Simulation summary

When Br6In2MnSn in P2_1/c is calculated with r2SCAN+U+rVV10, the occupied Sn 5s band center relative to the valence band maximum is -5.27 eV, the per-atom electron population of the occupied Sn(5p) states is 1.4, the per-atom electron population of the occupied Br(4p) states is 5.4 and the occupied Br 4p band center relative to the valence band maximum is -2.61 eV. We ran r2SCAN+rVV10 on Sr3Sn2As4 in P21/c and found that its occupied As 4p band center relative to the valence band maximum is -1.80 eV. When K3NaTe6Th2 in C2/m is calculated with r2SCAN+rVV10, the occupied Te 5s band center relative to the valence band maximum is -9.85 eV, the per-atom electron population of the occupied Te(5p) states is 4.8 and the occupied Te 5p band center relative to the valence band maximum is -1.42 eV. When AsHSe2 in P-1 is calculated with r2SCAN+rVV10, the occupied Se 4p band center relative to the valence band maximum is -3.23 eV. When CuScSeSnTe2 in Cmcm is calculated with r2SCAN, the occupied Se 4p band center relative to the valence band maximum is -3.45 eV. When Ba4Cd3Nd2Se10 in Cmc2_1 is calculated with r2SCAN+rVV10, the occupied Se 4p band center relative to the valence band maximum is -1.64 eV. We ran r2SCAN+U+rVV10 on CeCl8Li2Mn in P2/m and found that its occupied Cl 3p band center relative to the valence band maximum is -2.46 eV. We ran r2SCAN+rVV10 on Br2CsLaTe in Cmcm and found that its occupied Te 5s band center relative to the valence band maximum is -9.36 eV, its per-atom electron population of the occupied Te(5p) states is 4.7, its occupied Te 5p band center relative to the valence band maximum is -0.89 eV, its per-atom electron population of the occupied Br(4p) states is 5.6 and its occupied Br 4p band center relative to the valence band maximum is -1.75 eV.